1. Ag1 Bi1 Cu1 O4 in No. 2: PBEsol net magnetic moment 0.03 μB/atom
2. KMnF3, (100) film, about 9 Å thick, with H for the outermost F: HSE06 net magnetic moment 1.00 μB/atom
3. Al5 Mn2 V1(100) in No. 139, 3.8 Å film: r2SCAN net magnetic moment 1.03 μB/atom
4. Ag2 Ni1 O2 Se2 Sr2 in No. 139: HSE06 net magnetic moment 0.22 μB/atom
5. RuInI6 in C2: N12-SX net magnetic moment 0.12 μB/atom
6. Ag1 Co1 F4(010) in No. 65, 14.5 Å film: r2SCAN (remark: not the ground state) net magnetic moment 0.67 μB/atom
7. Rh2O3(II)-type Fe2O3 in Pbcn: PBEsol net magnetic moment 0.40 μB/atom; vs experimental value: Fe2O3 (γ, Fd-3m): saturation moment per atom 0.48 μB (per Fe8/3O4 formula unit)
8. RuAgCu2 in P3m1, (11-20) surface, 5.3 Å film: HSE06 net magnetic moment 0.20 μB/atom
9. Ni3 Pt1 in No. 166: HSE06 net magnetic moment 0.69 μB/atom; vs experimental value: Ni0.75Pt0.25 (alloy): saturation moment per atom 0.44 μB
10. Ag1 Al3 Mn2 in No. 123: LDA net magnetic moment 0.80 μB/atom
11. C1 Mn1 O3(010) in No. 13, 14.3 Å film: r²SCAN+rVV10 (remark: not the ground state) net magnetic moment 1.00 μB/atom
12. Mn1 S2 in No. 166, two-dimensional crystal, 2 layers: HSE06 net magnetic moment 1.00 μB/atom
13. Ir1 Ni5(10-10) in No. 189, 3.8 Å film: r2SCAN net magnetic moment 0.86 μB/atom
14. Cl1 Ni1 O3 Sr2(100) in No. 129, 5.7 Å film: HISS net magnetic moment 0.14 μB/atom
15. Ge1 Ru2 Si1 Y1, (100) slab, about 8 Å thick, with Co for the outermost Ru: HSE06 net magnetic moment 0.24 μB/atom
16. Hf2NiAg3 in P4mm, (110) surface, 4.8 Å film: r2SCAN (remark: doubtful: a missing or small moment may come from starting with too little spin, or none) net magnetic moment 0.00 μB/atom
17. Br3 Rb1 V1 in No. 194: r2SCAN net magnetic moment 0.60 μB/atom
18. Cl5 Cs2 Mo1 O1(100) in No. 107, 7.2 Å film: HSE12s net magnetic moment 0.11 μB/atom
19. Co1 Cu4, (0001) slab, about 10 Å thick ({111} on the underlying cubic axes), with Fe for the outermost Cu: PBEsol net magnetic moment 1.33 μB/atom
20. GdVO4 in I41/amd, (100) surface, 7.2 Å film: HSE12s net magnetic moment 1.17 μB/atom
21. Co2 Fe3 Mn1(010) in No. 65, 11.9 Å film: r²SCAN+rVV10 net magnetic moment 2.53 μB/atom
22. Ag2 Au8 Cr1 in No. 2: PBEsol (remark: not the ground state) net magnetic moment 0.35 μB/atom
23. Al2 Co1 Ru2(001) in No. 139, 7.0 Å film: LDA net magnetic moment 0.48 μB/atom
24. As4 La3 U1 in No. 221: HISS (remark: doubtful: the cells may be in different spin or electronic states, so their differences needn't come from the stated change) net magnetic moment 0.37 μB/atom
25. Te4 V1 Zr2 in No. 12: BEEF-vdW net magnetic moment 0.31 μB/atom
26. Co1 Cr2 Ge1 in No. 216: r2SCAN (remark: doubtful) net magnetic moment 0.25 μB/atom
27. Hf1 Mo1 O8 V2 in No. 35: PBEsol net magnetic moment 0.19 μB/atom
28. Cr1 N5 Nb4(001) in No. 87, 8.6 Å film: r²SCAN+rVV10 net magnetic moment 0.32 μB/atom
29. Co3 Fe5 Pd2(101) in No. 123, 8.1 Å film: HSE06 net magnetic moment 2.19 μB/atom
30. Co4 Fe1 Ni8(100) in No. 12, 11.6 Å film: HISS (remark: doubtful: the cells may be in different spin or electronic states, so their differences needn't come from the stated change) net magnetic moment 1.38 μB/atom
31. Au3 Mn1(0001) in No. 194, 11.7 Å film: PBEsol (remark: not the ground state) net magnetic moment 1.13 μB/atom
32. Mn1 Ni5 in No. 65: r2SCAN net magnetic moment 1.17 μB/atom